Calculated properties

formula & case & functional & remark & core-level Mo 3d5/2 binding energy (from the Fermi level, calibrated to one measured line) [eV] & core-level Mo 3d5/2 binding-energy shift (relative to the substrate's own line) [eV] \\
\hline
bare Mo(110) & surface Mo atom (bonded to 10 Mo, and to 2 Cl and W of the adsorbate; 0.2 Å above the adsorbate-free surface's top heavy atom) beside reacted WCl6 (split into Cl2W (on Mo) and 4 × Cl (on Mo)), coverage 0.89 per nm² & PBEsol ΔSCF on r2SCAN+rVV10 geometries & its lab check passed, but had no case like this; other products may be lower & 227.87 & -0.03 \\